Within r²SCAN+rVV10, the reaction O-Ni(iPr-amd)* + H2S → O-Ni(SH)* + HiPr-amd (co-reactant's ligand exchange; following O-H* + Ni(iPr-amd)2 → O-Ni(iPr-amd)* + HiPr-amd; the grafted Ni is bonded to one O and one OH of the surface; iPr-amd = N,N'-diisopropylacetamidinato) on α-cristobalite SiO2(101) with 4.9 single silanols per nm² (1.63 nm² cell) (remark: the reference surface isn't in its lowest form; the reference surface relaxed to a lower form) is found to have a d_Ni-S (new bond, final state) of 2.14 Å and a d_H-O (new bond, final state) of 0.96 Å.